DFT results

| crystal | system | method | dTS(C–H) of the bond cleaved in the reaction [Å] | C-Mo interatomic distance at the TS geometry (min. of 4 bonds broken in the reaction) [Å] | longest of the 4 scissile C–Mo bond lengths in the TS geometry [Å] | lower limit on the imaginary-mode wavenumber at the TS [1/cm] | Ea(with ZPE) − Ea(without ZPE) [eV] |
|---|---|---|---|---|---|---|---|
| bare Mo(110) | reaction C6H13* → C6H12 + H* at a full inhibitor layer of hexanethiol (bound by HexSH → C6H13* + S* + ½ H2; 2.6 per nm²), 1.54 nm² cell | r2SCAN+rVV10 | 1.61 | 2.27 | 2.67 | 862 | -0.14 |